Simulation summary

Task: estimate the DFT (r2SCAN) result for a (111) slab of titanium dioxide (space group No. 136) (rutile-type structure, 15.3 Å slab, with a stepped cut in a cell of 5.46 × 10.69 Å at 102°) (remark: may depend on the slab's thickness; the clean faces are a reconstruction, which may need heat to form; may be a surface state).
Answer: depth of the highest filled level below the vacuum level 7.92 eV